{"compound": "ordered Si0.5Ge0.5O2", "space_group": "No. 1", "method": "HSE06", "calculated band gap Eg [eV]": 6.41}